Calculated properties

compound; case; theory; CBM depth below vacuum [eV]
Bi2Se2Te; sheet, -0.8% in-plane biaxial strain; HSE06@PBE; 4.32